DFT results

Y₂Ge₂O₇ in P1̄, no. 2
functional: HSE06
calculated minimum direct band gap: 5.52 eV
calculated band gap including spin-orbit coupling: 5.37 eV

YMg₄Zn₂ in Cmmm, no. 65
functional: r2SCAN
remark: metallic, and in good metals electrons carry most of the heat
bulk modulus divided by modulus of rigidity: 1.88
speed of sound (longitudinal): 5.00 km/s
shear sound velocity: 2.79 km/s
mean sound speed: 3.11 km/s
Θ_D: 334 K
theoretical minimum κ_L: 0.77 W/m-K